Simulation summary

* HI* → H* + I* on O-precovered Ru(0001) (11.8 O/nm²), 1.02 nm² cell: r2SCAN+rVV10//rev-vdW-DF2 (remark: not checked against measurements) surface reaction energy ΔE, each adsorbate in its own cell -0.99 eV
* HfO2/Si(001) interface, O atom (bonded to 1 H at 0.96 Å and 2 Hf at 2.11 to 2.19 Å; bonded to the added H; 2.3 Å into the amorphous HfO2 from the interface) at an O vacancy with added 2 H (charge +2; 1.4 Å into the amorphous HfO2 from the interface) in a stack: PBEsol ΔSCF on HSE06 geometries (remark: atoms' shifts narrowly missed their lab check; one small model of the interface; the passivant doesn't stay bonded at the defect) oxygen 1s binding energy minus its average over the interior of the amorphous HfO2 lacking the defect 1.79 eV, initial-state part of ΔEB(O 1s) w.r.t. the mean EB of interior sites in amorphous HfO2 with the defect absent 1.30 eV, O 1s final-state shift, referenced to the mean peak position in the interior of the pristine amorphous HfO2 0.49 eV
* amorphous ternary oxide containing indium and zinc in a mole ratio of 1 to 5, O atom (bonded to 1 In and 3 Zn at 1.94 to 2.18 Å), defect-free, quenched sample 5: HSE06 on r2SCAN geometries (remark: such values missed their lab check; a learned potential made the glass) NQCC C_Q for ¹⁷O 1.78 MHz
* a bilayer of SnSSe (Se-Sn-S from the bottom) on ZrS2 sliding from AbC AbC to AbC BcA stacking, sites lettered from the bottom, anions in capitals, strained to a common lattice: r2SCAN+rVV10 (remark: not checked against measurements) interlayer binding energy in AbC AbC stacking 16.50 meV Å⁻², sliding barrier starting from the AbC AbC stacking configuration 19.34 meV per unit cell, sliding barrier per unit area out of AbC AbC stacking 1.626 meV Å⁻², sliding barrier relative to AbC BcA stacking 6.73 meV per unit cell, maximum restoring shear stress for interlayer sliding away from AbC AbC stacking 330 MPa